| Formula | Space group | Theory | Remark | Hole eff. mass (directional harmonic avg.) [m_0] |
|---|---|---|---|---|
| K2SSb2SeTe2 | P1 | MS-B86bl | doubtful | 2.585 |